formula; system; method; remark; result
α-quartz SiO2(10-10) with 7.6 vicinal silanols per nm²; "surface O atom (bonded to Si, and to Si of the adsorbate; accepting an H bond from O; 0.2 Å below the adsorbate-free surface's top heavy atom) beside the adsorbed product of the step O-H* + SiMe3(NMe2) → O-SiMe3* + HNMe2, surface concentration Γ = 0.76 nm⁻²"; r2SCAN ΔSCF on r2SCAN+rVV10 geometries; "its lab check passed, but had no case like this; the product may have lower forms"; "core-level O 1s binding energy (from the vacuum level of the adsorbate-free surface, calibrated to one measured line) 537.79 eV; core-level O 1s binding-energy shift (relative to the substrate's own line) -0.33 eV; initial-state part of the O 1s shift (relative to the substrate's own line) -0.13 eV; final-state (screening) part of the O 1s shift (relative to the substrate's own line) -0.20 eV"
bare α-Al2O3(0001); "surface O atom (bonded to 2 Al, and to B of the adsorbate; 0.4 Å above the adsorbate-free surface's top heavy atom) beside intact adsorbed BCl3, coverage 0.73 per nm²"; HSE06 ΔSCF on r2SCAN+rVV10 geometries; "its lab check passed, but had no case like this; at best metastable, as a reacted form is lower; a bond of the surface opens"; "core-level O 1s binding energy (from the vacuum level of the adsorbate-free surface, calibrated to one measured line) 537.45 eV; core-level O 1s binding-energy shift (relative to the substrate's own line) 2.22 eV"
bare, unpassivated (001) surface of the monoclinic polymorph of HfO2; "O atom (in C5H7O2; bonded to C, and to 2 Hf of the surface) of reacted acetylacetone (enol) (split into C5H7O2 (on Hf) and H (on O)), surface concentration Γ = 0.95 nm⁻²"; r2SCAN ΔSCF on r2SCAN+rVV10 geometries; "its lab check passed, but had no case like this; the surface is metastable, as it has a lower form; other products may be lower"; "core-level O 1s binding energy (from the vacuum level of the adsorbate-free surface, calibrated to one measured line) 538.25 eV; core-level O 1s binding-energy shift (relative to the substrate's own line) 2.20 eV; initial-state part of the O 1s shift (relative to the substrate's own line) 1.58 eV; final-state (screening) part of the O 1s shift (relative to the substrate's own line) 0.62 eV"